According to LAK on r2SCAN geometries, an O atom (bonded to 1 In and 3 Zn; to 1 In and 2 Zn without the defect; 3.19 Å from the defect) at interstitial H (charge +1; as a hydroxyl; nearest metals Zn at 2.5 Å, Zn at 2.6 Å, Zn at 2.6 Å, In at 2.6 Å and In at 2.8 Å) in amorphous InZnO_x (In/Zn = 1/1) (remark: such values missed their lab check; a learned potential made the glass; the sign means little, as η is near 1) has an electric quadrupole coupling constant C_Q of the O-17 nucleus of -3.45 MHz.
At the HSE06 on r2SCAN geometries level, an O atom (bonded to 1 In and 3 Zn; 3.84 Å from the defect) at an O vacancy (charge +2; the missing O was bonded to 1 In and 3 Zn; nearest metals Zn at 2.3 Å, In at 2.4 Å, Zn at 2.8 Å, Zn at 2.9 Å and Zn at 3.0 Å) in amorphous InZnO_x (In/Zn = 1/2) (remark: such values missed their lab check; a learned potential made the glass; the sign means little, as η is near 1) shows an electric quadrupole coupling constant C_Q of the O-17 nucleus of -1.32 MHz.
According to ωB97M-V/SMD//B3LYP-D4, the first transition state for cleavage of the Sn–O bond in the SnO cluster model Sn(OH)-OSnOH by HF<sub>2</sub>⁻ in aqueous solution (3 further explicit waters, etchant at 1 mol/L, a path on which the metal first binds the new group; at this point: Sn-F forms and H transfer) has a Sn(central)–O(leaving) Wiberg index of 0.49, a central Sn atomic charge (IAO) of 1.09 e, an IAO atomic charge on the departing O atom of -0.87 e and a Wiberg bond index (WBI) for the incipient Sn–F bond of 0.29.
According to r2SCAN, Zn<sub>2</sub>SnO<sub>4</sub> (P<sub>4122</sub>) with W replacing 6.25% of the Zn atoms, i.e. 1.5×10²¹ W atoms per cm³ (periodic neutral impurity centers of point group 2, first coordination shell of 6 O, pristine r2SCAN lattice vectors, non-SOC calculation) (remark: not checked against measurements) has a dopant-induced shift ΔE of the lowest-lying sublevel of the majority-spin valence-band edge of -0.450 eV, a spectral weight carried by the lowest level split from the top of the valence band, for majority spin of 10 %, a majority-spin VB edge shift (doped − undoped), second-lowest split level of -0.086 eV, a spectral weight of the second-lowest VBM-derived level (majority spin) of 44 %, a majority-spin shift on doping of the third-lowest sublevel of the split valence band edge of 0.010 eV and a spectral weight of the third-lowest VBM-derived level (majority spin) of 29 %.
According to HSE06, a vanadium interstitial in zinc blende SiGe (an ordered alloy, charge 0, spin 1/2, about C3v symmetry, nucleus: Si with 4 Ge at 2.38 to 2.42 Å and 1 V at 2.53 Å, 2.53 Å from the atom with the most spin) (remark: the ground state is unsure) has a Voronoi spin population of the atom of 0.001 electrons, a site-projected net spin of s character (PAW sphere) of -0.005 electrons, a PAW-sphere p spin population of the atom of -0.013 electrons and a d-projected spin magnetization within the atom's PAW sphere of 0.009 electrons.
At the RPBE level, Ru diffusion in fcc Rh (bulk) (remark: the same calculation in r2SCAN missed its lab check; not relaxed in its magnetic state) shows an energy of the Ru_Rh–V_Rh pair relative to the most stable Ru state there of 1.68 eV.
At the HSE06 (partly with r2SCAN force constants) + T-matrix and Boltzmann transport level, a Fe interstitial (Fe<sub>i</sub>) in GaN (1 × 10^20 defects per cm^3, each with charge +3 and 5 unpaired electrons, no phonon scattering by free carriers) (remark: the same calculation in r2SCAN missed its lab check on dopants that give free carriers; the defect's scattering is probably a little low; leaves out scattering by the defect's spin or reorientation) shows a lattice thermal conductivity perpendicular to the c axis at 300 K of 100 W/(m·K) and a lattice contribution to the thermal conductivity in the c direction at 300 K of 89.3 W/(m·K).
At the LAK ΔSCF on r2SCAN geometries level, an O atom (of a hydroxyl; neighbours In at 2.09 Å (which has 5 O), In at 2.28 Å (6 O), In at 2.41 Å (6 O); H at 0.972 Å; 0.97 Å from the defect) at interstitial H (charge +1; as a hydroxyl; nearest metals In at 2.5 Å, In at 2.5 Å, In at 2.8 Å, In at 3.0 Å and In at 3.3 Å) in amorphous multicomponent oxide with In, Ga and Zn cations in a mole ratio of 4:1:1 (remark: a learned potential made the glass; without the cell's charged background, about 0.2 eV higher per unit of positive charge) shows an O 1s core-level binding energy shift relative to the O average in the defect-free film of 1.81 eV.